Computed values

DFT-r2SCAN gives ordered Sn₀.₂₅Si₀.₇₅ (P-4m2) (+3% isotropic strain within the (001) plane) a strain energy E_s of 17.46 meV/atom and an avg. in-plane stress (+ = tension) of 3.863 GPa. MACE-MPA-0+D3(BJ) (machine-learned potential) gives ordered Ta₀.₅Nb₀.₅P (Imm2) ([010] axis strained by +4.5%, remaining dimensions unchanged) a strain energy E_s of 36.33 meV/atom and a uniaxial stress (tension positive) of 15.79 GPa. CHGNet 0.3.0 (machine-learned potential) gives Ba₂TaIrO₆ (P4/mmm) (+4.5% isotropic strain within the (001) plane) a strain energy E_s of 43.05 meV/atom and an avg. in-plane stress (+ = tension) of 10.88 GPa. GFN1-xTB (tight binding) gives IrCoNi₂Si₄ (Pm) (+1.2% isotropic strain within the (001) plane) (remark: doubtful: it relaxed to a cell whose proportions differ from the given one's by over 8%) a strain energy E_s of 2.586 meV/atom and an avg. in-plane stress (+ = tension) of 2.167 GPa. GFN1-xTB (tight binding) predicts that a free-standing 2D crystal of carbon (C) (uniaxial strain ε_xx = +1.5%, x ∥ shortest lattice vector) has a strain energy E_s of 6.196 meV/atom and a 2D uniaxial stress σ (positive in tension) of 5.018 N/m. EAM (force field) predicts that Fe₂Ni (P-3m1) (-2.4% isotropic strain within the (0001) plane) has a strain energy E_s of 18.91 meV/atom and an avg. in-plane stress (+ = tension) of -12.04 GPa. SevenNet-0 (machine-learned potential) predicts that a sheet of PdTaNbS6 (+1% biaxial strain in its plane) has a strain energy E_s of 1.829 meV/atom and an average in-plane stress (tensile positive) of 0.853 N/m. PET-OMat-S (machine-learned potential) predicts that TaVMoSi₆ (P2) (-2.4% isotropic strain within the (001) plane) has a strain energy E_s of 22.56 meV/atom and an avg. in-plane stress (+ = tension) of -11.36 GPa.